Compound; Space group; System; Theory; Remark; Result
h-BN; P63/mmc; Mg on B's site next to O on N's site, at the measured lattice, charge +1, spin 1/2, about Cs symmetry, nucleus: N with 3 B at 1.44 to 1.45 Å, 2.43 Å from the atom with the most spin, mean of 2 alike, the higher in isotropic coupling's size of 2 such; r2SCAN on HSE06 geometries; in a test radical the isotropic part was over 25% off the all-electron value; "isotropic ¹⁴N hyperfine coupling a 6.00 MHz; axial ¹⁴N hyperfine coupling b (A∥ = a + 2b) 1.91 MHz"
hexagonal gallium nitride; -; Os_Ga defect, charge +3, spin 1, about C3v symmetry, nucleus: N with 1 Os at 1.88 Å and 3 Ga at 2.08 Å, 1.88 Å from the atom with the most spin; DD-PBE0 on HSE06 geometries; -; "isotropic ¹⁴N hyperfine coupling a 0.88 MHz; axial ¹⁴N hyperfine coupling b (A∥ = a + 2b) -2.59 MHz; quadrupole coupling eQVzz/h of ¹⁴N 1.24 MHz; net spin on the atom (in its Voronoi cell) 0.168 electrons"
wurtzite aluminum nitride; P6_3mc, no. 186; (Li_Al–Ti_Al) defect complex, charge 0, spin 1/2, about Cs symmetry, nucleus: N with 4 Al at 1.89 to 1.90 Å, 2.89 Å from the atom with the most spin; PBEsol on HSE06 geometries; -; "isotropic ¹⁴N hyperfine coupling a 2.48 MHz; axial ¹⁴N hyperfine coupling b (A∥ = a + 2b) 2.68 MHz; quadrupole coupling eQVzz/h of ¹⁴N 0.23 MHz; net spin on the atom (in its Voronoi cell) 0.050 electrons"
beta-silicon nitride; -; Se_N defect, charge +2, spin 1/2, on the N site with 3 Si at a mean 1.73 Å, about C3h symmetry, nucleus: N with 3 Si at 1.78 Å, 2.75 Å from the atom with the most spin, mean of 2 alike; r2SCAN on HSE06 geometries; in a test radical the isotropic part was over 25% off the all-electron value; "isotropic ¹⁴N hyperfine coupling a 23.3 MHz; axial ¹⁴N hyperfine coupling b (A∥ = a + 2b) 10.3 MHz"